Calculated properties

Formula & Symmetry & Case & Functional & Result \\
\hline
orthorhombic Fe$_{4}$SbAs & Imma & - & PBEsol+SOC & mean density of states in a window of roughly ±0.4 eV centred on E$_{F}$ 0.847 states/eV per atom; largest single-site spin moment (m$_{max}$) 2.694 μ_B; magnitude of the largest atomic orbital magnetic moment 0.082 μ_B \\
trigonal TiMo$_{5}$Al$_{2}$C$_{4}$ & P3m1 & lattice fixed to that of TiNb$_{5}$Al$_{2}$C$_{4}$ & r2SCAN+rVV10 & mean density of states in a window of roughly ±0.4 eV centred on E$_{F}$ 0.686 states/eV per atom \\
orthorhombic Pt$_{2}$Au & Fmmm & - & optB88-vdW & mean density of states in a window of roughly ±0.4 eV centred on E$_{F}$ 1.100 states/eV per atom \\
tetragonal LaLuScMg$_{3}$ & I4/mmm & - & DFT-PBEsol & mean density of states in a window of roughly ±0.4 eV centred on E$_{F}$ 1.062 states/eV per atom \\